Calculated properties

Within r2SCAN, tetragonal La2MgY in P4mm, no. 99 (+1.6% biaxial strain in the (001) plane) is found to have a density of states within about 0.2 eV of the Fermi energy of 1.288 states/eV per atom, a Fermi-surface average of vF of 2.795 10⁵ m/s, a strain energy of 1.408 meV/atom and a mean in-plane normal stress in the tension-positive convention of 0.452 GPa. Within PBEsol+D3(BJ), monoclinic Cu2In in C2/c, no. 15 (+2.4% biaxial strain in the (010) plane) is found to have a density of states within about 0.2 eV of the Fermi energy of 0.284 states/eV per atom. tetragonal Ag5SbSn in P4/mmm, no. 123 was studied in PBEsol, where its density of states within about 0.2 eV of the Fermi energy equals 0.284 states/eV per atom. tetragonal AgInTiZr in P4mm, no. 99 was studied in mBEEF, where its density of states within about 0.2 eV of the Fermi energy equals 0.876 states/eV per atom and its Fermi-surface average of vF equals 3.008 10⁵ m/s.